DFT results

CaMg$_{9}$Ag$_{2}$ in No. 141 by r²SCAN => states at the Fermi level 0.46 per eV per atom
Y$_{5}$Tl$_{4}$In in No. 123 by r²SCAN => states at the Fermi level 0.62 per eV per atom
LaMg$_{4}$Zn$_{8}$ in No. 139 by r²SCAN => states at the Fermi level 0.23 per eV per atom
La$_{2}$Pt$_{4}$ZnAs$_{3}$ in No. 115 by r²SCAN => states at the Fermi level 0.44 per eV per atom
Mg3Co2Al7 in C2/c by r²SCAN => states at the Fermi level 0.36 per eV per atom
Sr$_{2}$Ag$_{3}$ZnGe$_{4}$ in No. 115 by r²SCAN => states at the Fermi level 0.34 per eV per atom
BaAu$_{8}$Bi$_{3}$ in No. 156 by r²SCAN => states at the Fermi level 0.23 per eV per atom
Hf$_{3}$IrAl$_{3}$Si$_{2}$ in No. 189 by r²SCAN => states at the Fermi level 0.60 per eV per atom
Y$_{2}$Au$_{2}$Zn$_{3}$ in No. 12 by r²SCAN => states at the Fermi level 0.45 per eV per atom
CaPt$_{2}$Cu$_{3}$ in No. 191 by r²SCAN => states at the Fermi level 0.34 per eV per atom
LaYCo in No. 8 by r²SCAN => states at the Fermi level 0.76 per eV per atom
Cu6Ge5 in C2/c by r²SCAN => states at the Fermi level 0.33 per eV per atom
Zr3C2N in C2/c by r²SCAN => states at the Fermi level 0.20 per eV per atom
Ba8RhAu2In in P2/m by r²SCAN => states at the Fermi level 0.84 per eV per atom
Ag$_{4}$In in No. 43 by r²SCAN => states at the Fermi level 0.25 per eV per atom
MgMn$_{5}$Rh$_{6}$ in No. 71 by r²SCAN => states at the Fermi level 0.66 per eV per atom